Simulation summary

When Fe on Cd's site at the I2 stacking fault on (0001) in CdS (space group P63mc) (charge +1) is calculated with r²SCAN, the Bader charge of Fe (on the site nearest the fault plane) is 1.29 e, the distance from Fe to its nearest atom (on the site nearest the fault plane) is 2.311 Å, the Bader charge of Fe (far from the fault) is 1.30 e and the distance from Fe to its nearest atom (far from the fault) is 2.306 Å.
We ran PBEsol (partly with r2SCAN force constants) + T-matrix and Boltzmann transport on Ru_In in InP (charge +1, no free-carrier scattering, 1e20 defects/cm³) (remark: the same calculation in r2SCAN missed its lab check on dopants that give free carriers; from a small supercell, whose images affect the defect strongly) and found that its lattice thermal conductivity at 300 K (with only the defect's mass change) is 48.5 W/(m K).
When a C atom (bonded to 3 H and C; C-C 1.50 Å) of intact adsorbed acetone on adsorbate-free Mo(110) (coverage 0.89 per nm²) is calculated with r2SCAN on r2SCAN+rVV10 geometries, the Bader charge of C (ground state) is -0.02 e, the Bader charge of C (with the core hole, counting its charge) is -1.11 e and the adsorbate's gain of Bader electrons with the core hole (which overstates the charge transfer) is 0.52.
We ran B2GP-PLYP-D3(BJ)//ωB97X-D3(BJ) on the polar dissociation of an isolated GeOCl molecule to GeO⁺ and Cl⁻ by electron impact (remark: not checked against measurements) and found that its thermochemical threshold energy at 0 K is 8.59 eV.
We ran DD-PBE0 on HSE06 geometries on interstitial C next to interstitial C in diamond cubic Si (space group Fd-3m) (charge -1, spin 1/2, about Cs symmetry, nucleus: Si with 4 Si at 2.32 to 2.36 Å, 3.43 Å from the atom with the most spin, mean of 2 alike) and found that its net spin on the atom (in its Voronoi cell) is 0.036 electrons.
We ran optB88-vdW//rev-vdW-DF2 on the reaction Rh(cod)(Cp)* + O* → Rh(cyclo[CH2CH2CHCHCH2CHCHCH])(Cp)* + OH* on Rh(111) precovered with 5.1 O per nm² (1.57 nm² cell, cod: 1,5-cyclooctadiene) (remark: the same calculation in rev-vdW-DF2 missed its lab check on clean surfaces' barriers) and found that its activation barrier from the separately adsorbed reactants is 1.28 eV.
We ran PBEsol on rescaled r2SCAN geometries (VASP) on nitrogen interstitial at an intrinsic-type stacking fault with (111) fault plane in Au (space group Fm-3m) (relative to its lowest site in the bulk) (remark: not checked against measurements) and found that its site energy (3.0 Å from the fault's middle, beside 4 Au) is -0.045 eV.
When the gas-phase ion-pair formation e⁻ + SnF(dmamp) → SnF⁻ + dmamp⁺ (rearranged) + e⁻ (dmamp: 1-dimethylamino-2-methyl-2-propoxo) is calculated with r2SCAN-D4//ωB97X-D3(BJ) (remark: not checked against measurements), the thermochemical threshold energy at 0 K is 7.83 eV.
When an isolated O⁰–Hf⁰ atom pair (lowest electronic state found, spin-unrestricted) is calculated with scalar-relativistic PBE0 (remark: unlike r2SCAN's), the net number of unpaired spins (0.4 Å apart) is 0.00, the net number of unpaired spins (0.6 Å apart) is 2, the net number of unpaired spins (0.7 Å apart) is 2 and the net number of unpaired spins (0.8 Å apart) is 2.
We ran rev-vdW-DF2//r2SCAN+rVV10 on the reaction Ru(PhEt)(Et-chd) → Ru(PhEt)* + Et-chd (Ru(PhEt)(Et-chd) = (1-ethyl-1,4-cyclohexadiene)(ethylbenzene)ruthenium) on Cu2O(100) with bridging OH at an areal density of 5.6/nm², standing in for copper's native oxide (1.43 nm² cell) (remark: not checked against measurements) and found that its reaction energy (from the separated reactants to the separated products) is 1.11 eV.
We ran r2SCAN+rVV10 on an unsupported 12-cation-layer (011) slab cleaved from ferroelectric o-HfO2 (Pca21) (polar axis c, with 3 H2O taken up on each face and 1 × (H⁺ taken off on the positive face and H⁺ added on the negative face) per 37 Å² cell) (remark: not checked against measurements) and found that its mean bond length of H2O bound to 1 cation (at the polarization's positive face) is 2.16 Å and its mean Bader charge of H2O bound to 1 cation (at the polarization's positive face) is 0.01 e.
When an N atom (bonded to 2 C and Ta; one of 5 alike) of intact adsorbed Ta(NMe2)5 on Ru(0001), with a quarter layer of O in hcp hollows (2×2) (coverage 0.99 per nm²) is calculated with r2SCAN ΔSCF on r2SCAN+rVV10 geometries (remark: not checked against measurements; the hole is probably overscreened in this small cell), the core-level N 1s binding-energy shift (relative to N bonded to 2 C and Ta in gaseous Ta(NMe2)5, 1.44, 1.45 and 2.03 Å from its heavy neighbours, after adding the adsorbate-free surface's work function) is 0.30 eV and the final-state (screening) part of the N 1s shift (relative to N bonded to 2 C and Ta in gaseous Ta(NMe2)5, 1.44, 1.45 and 2.03 Å from its heavy neighbours, after adding the adsorbate-free surface's work function) is -1.65 eV.
When an O atom (bonded to 3 Ga; 2.40 Å from the defect) at an O vacancy holding two H (charge +2; as one H on metal and a hydroxyl; the missing O was bonded to 4 Ga; nearest metals Ga at 1.8 Å, Ga at 2.0 Å, Ga at 2.2 Å, Ga at 2.2 Å and Ga at 3.3 Å) in indium gallium oxide (amorphous, 1 In per 2 Ga) is calculated with r²SCAN (remark: such values missed their lab check; a learned potential made the glass), the quadrupole coupling C_Q of ¹⁷O is 4.99 MHz and the field-gradient asymmetry η is 0.51.
We ran r2SCAN+rVV10 on a free-standing (001) film of 8 cation layers cut from rutile (P42/mnm) SnO2 (bare) (remark: not checked against measurements; the k-mesh can miss a band edge) and found that its ionisation energy (mean of both faces) is 6.71 eV, its electron affinity (mean of both faces) is 5.53 eV and its theoretical band gap (counting any surface states) is 1.18 eV.
We ran rev-vdW-DF2 on the reaction Mo((CH3)3CN)2(HN(CH3)2)(NH2)* → Mo((CH3)3CN)2(NH2)* + HN(CH3)2* on Mo/N-terminated β-Mo2N(001) (remark: this method puts whole depositions too far uphill; the program warned about an electronic state) and found that its reaction energy (each species adsorbed separately) is -0.62 eV.
We ran HSE06 on r2SCAN geometries on an O vacancy (charge +1; the missing O was bonded to 1 In, 2 Ga and 1 Zn; nearest metals Ga at 2.0 Å, In at 2.4 Å, Ga at 2.5 Å, Ga at 2.8 Å and Zn at 2.9 Å) in amorphous InGaZnO4 (remark: not checked against measurements; a learned potential made the glass; it may ionize in a larger cell; this form is never the stable one in HSE06) and found that its standard deviation of the whole ESR pattern from In, Ga and H hyperfine splittings is 98.7 mT, its standard deviation of the whole ESR pattern from In, Ga and H hyperfine splittings (without the nucleus that adds most) is 26.3 mT and its participation ratio of the spin (as a share of a cell of about 170 atoms) is 0.032.